First-principles data

| compound | functional | remark | migration energy of the substitutional titanium–rhodium vacancy complex along [1-10] [eV] | migration energy of the substitutional titanium–rhodium vacancy complex along [11-4] [eV] | Em of the Ti interstitial/interstitialcy along [1-10] [eV] | Em of the Ti interstitial/interstitialcy along [11-4] [eV] |
|---|---|---|---|---|---|---|
| Ti diffusion in the Σ9 symmetric tilt grain boundary of fcc Rh with (221) boundary plane and [1-10] tilt axis | RPBE | the same calculation in r2SCAN missed its lab check | 0.80 | 1.12 | 0.47 | 1.28 |